Calculated properties

We ran r²SCAN on Y5CAs3 [R3m, #160] (spin polarization neglected) and found that its volume is 24.4 Å³ per atom.

We ran HSE on Ca2Hf3O8 [R-3m] and found that its volume is 14.2 Å³ per atom.

We ran r²SCAN on the rubidium tantalum sulfide RbTaS3 [Pna21, #33] and found that its volume is 29.4 Å³ per atom.

When the Zr-Ti compound ZrTi [P-6m2, #187] is calculated with r²SCAN, the volume is 20.5 Å³ per atom.